DFT results

| formula | symmetry | system | theory | cross-section σ at the first silicon K-edge NEXAFS peak with a full 1s hole [Mb] |
|---|---|---|---|---|
| Co5AlSi2 | Immm | element: Si, hole: whole | r2SCAN, with a whole hole | 0.260 |